{"compound": "CH3CO* dissociation into CH3* and CO* on Mo(321)", "method": "RPBE//rev-vdW-DF2", "remark": "not checked against measurements", "reaction energy (each species adsorbed separately) [eV]": -0.38}